Calculated properties

Formula  Symmetry  Case  Functional  Remark  Formation energy [eV]
Na2PbMnBr6  R3  neutral lead-on-bromine antisite defect (site 2 of 2), 30-atom cell, from the pure elements  vdW-DF2  doubtful: it includes the strain energy of another functional's geometry  4.08
MgZn2Se3  I-4m2  neutral vacancy on the selenium sublattice (next to 4 Zn), 30-atom cell, from the pure elements  r²SCAN+D3(BJ)  -  4.11
MgZr3  Pmmn  neutral interstitial magnesium, 32-atom cell, Mg-rich  SCAN  doubtful: it includes the strain energy of another functional's geometry  3.08
Nb3WSe8  -  neutral tungsten-on-niobium antisite defect (site 3 of 3) in a sheet, 36-atom cell, from the pure elements  r2SCAN  -  1.17
RbNaCuP  P21/m  neutral vacancy on the phosphorus sublattice, 32-atom cell, from the pure elements  r2SCAN  -  3.68
SnSi4C  Cm  neutral vacancy on the tin sublattice (next to 4 Si), 36-atom cell, from the pure elements  MACE-MPA-0 (machine-learned potential)  -  0.55
Sr2Ir4SnSb3  P-4m2  neutral vacancy on the strontium sublattice, 30-atom cell, from the pure elements  r2SCAN  -  3.66
Rh3Al  P4/mbm  neutral vacancy on the rhodium sublattice (13-fold site), 32-atom cell, Al-rich  PBEsol  -  1.48
Ga2AlAs3  Cc  neutral Al interstitial, 48-atom cell, from the pure elements  HSE06  doubtful: it includes the strain energy of another functional's geometry  3.41
Ta5Cr  Cmmm  neutral Ta vacancy (site 1 of 3), 24-atom cell, Ta-rich  r2SCAN  -  4.05
Ti2WNi  Fm-3m  neutral nickel-on-tungsten antisite defect, 32-atom cell, from the pure elements  PET-OMat-S (machine-learned potential)  -  -1.08
Na2ScCrO4  P2/m  neutral vacancy on the oxygen sublattice (3-fold site), 32-atom cell, from the pure elements  SCAN  doubtful: it includes the strain energy of another functional's geometry  6.28
BaMg2S3  Immm  neutral Ba vacancy, 30-atom cell, from the pure elements  HSE06  doubtful: it includes the strain energy of another functional's geometry  8.00
Ag5BiTe6  C2/m  neutral silver-on-tellurium antisite defect (site 2 of 2), 36-atom cell, from the pure elements  r²SCAN+SOC  doubtful: it includes the strain energy of another functional's geometry  0.55
Zr2MoB6  P6/mmm  neutral vacancy on the zirconium sublattice, 27-atom cell, from the pure elements  r2SCAN  -  3.58
ZrCr6Ge6  P6/mmm  neutral vacancy on the germanium sublattice (site 1 of 3), 39-atom cell, from the pure elements  PBEsol  -  2.81
ScNiZn3  Pm-3m  neutral interstitial zinc, 30-atom cell, from the pure elements  LDA  doubtful: it includes the strain energy of another functional's geometry  0.56
BaAuIn2Ge  I4mm  neutral indium-on-gold antisite defect, 25-atom cell, from the pure elements  HSE06  doubtful: it includes the strain energy of another functional's geometry  0.90
IrPt2Al3  I4/mmm  neutral vacancy on the aluminum sublattice (next to 4 Al, 4 Ir and 4 Pt), 24-atom cell, from the pure elements  optB88-vdW  doubtful: it includes the strain energy of another functional's geometry  1.47
MgCuAs  Pnma  neutral vacancy on the magnesium sublattice (8-fold site), 48-atom cell, from the pure elements  PBEsol  doubtful  0.95
Mg6ZnGa  C2/m  neutral vacancy on the magnesium sublattice (next to 1 Ga, 10 Mg and 1 Zn), 32-atom cell, from the pure elements  r2SCAN  -  0.61
CrPd14Te  P4/mmm  neutral vacancy on the palladium sublattice (site 4 of 5), 32-atom cell, from the pure elements  r2SCAN  -  0.57
Ba5Au2Ga  I4/mcm  neutral vacancy on the gallium sublattice, 32-atom cell, from the pure elements  r2SCAN  -  1.16
Ta2W2S7Te  P1  neutral vacancy on the tungsten sublattice (5-fold site), 24-atom cell, from the pure elements  rVV10  doubtful: it relaxed to a cell whose proportions differ from the given one's by over 8%  2.96